Crystal, Space group, Case, Theory, Energy of cleavage [J/m2]
orthorhombic PbO, -, "nanosheet, 1 layer", rev-vdW-DF2, 0.29
BAs, P63/mmc, "sheet, 4 layers", DFT-LDA, 0.16